compound & symmetry & method & remark & electron effective mass m* [m_0] \\
\hline
Na$_{3}$Nb$_{2}$BiO$_{9}$ & P$\bar{3}$m1, #164 & LAK & - & 0.34 \\
Ga$_{2}$TeS & R3m, #160 & PBEsol+D3(BJ) & - & 0.21 \\
CuZnAlSe$_{3}$ & Cm, #8 & TASK & - & 0.19 \\
Mg$_{2}$Zn$_{2}$Se$_{3}$Te & Cm, #8 & HSEsol & - & 0.15 \\
MgSiPAs & Cc, #9 & r²SCAN & - & 0.35 \\
CdZn$_{2}$Se$_{2}$S & Cc, #9 & GGA-PBEsol & - & 0.10 \\
ScBiOS$_{2}$ & Ima2, #46 & GGA-PBEsol & doubtful & 0.24 \\
AlGeP & P3m1 & r²SCAN & - & 0.35 \\
Li$_{2}$CdSiTe$_{4}$ & I$\bar{4}$2m, #121 & GGA-PBEsol & doubtful & 0.23 \\
AlIn$_{3}$Ge$_{2}$S$_{2}$ & C2, #5 & r²SCAN & - & 0.08 \\
BaTiN2 & P4/nmm & GGA-PBEsol & doubtful & 0.22 \\
ScSbGa$_{2}$O$_{6}$ & Pcc2, #27 & HSEsol+SOC & - & 1.21 \\
BaO4I2 & Ccce & SOGGA & doubtful & 1.25 \\
tetragonal Cs2TiI2Br4 & I4/mmm, #139 & r2SCAN+D3(BJ)-ATM & doubtful & 1.96 \\
Cd$_{5}$HgS$_{2}$Te$_{4}$ & P3m1, #156 & r²SCAN & - & 0.07 \\
Ag$_{2}$Al$_{2}$TeSe$_{3}$ & C2, #5 & GGA-PBEsol & - & 0.12 \\
GaBiIn$_{2}$S$_{6}$ & Cm, #8 & optB88-vdW & - & 0.66 \\
CdZn$_{3}$Se$_{3}$Te & R3m, #160 & mBEEF & - & 0.12 \\
AgGaSO$_{5}$ & C2/c, #15 & r2SCAN-L & - & 0.41 \\
Na$_{2}$GeBrCl$_{3}$ & Amm2, #38 & HISS & - & 0.60 \\
Cd$_{2}$La$_{2}$CuAgP$_{4}$ & Cm, #8 & HSE12 & doubtful & 0.32 \\
BaSrTiSe$_{4}$ & P2$_{1}$/m, #11 & SCAN+rVV10 & - & 1.31 \\
RbCdIrI$_{2}$Br$_{2}$Cl$_{2}$ & P1, #1 & BEEF-vdW & - & 1.43 \\
CaMnSiCO$_{6}$ & R3, #146 & HLE17 & doubtful & 0.85 \\